DD-PBE0 on HSE06 geometries run on θ-Al2O3 in C2/m, No. 12, hafnium-on-aluminum substitution (Hf_Al), charge 0, spin 1/2, on the Al site with 6 O at a mean 1.93 Å, about Cs symmetry, nucleus: Al with 6 O at 1.84 to 2.00 Å, 4.39 Å from the atom with the most spin finished: N↑ − N↓ in the atom's Voronoi cell = 0.007 electrons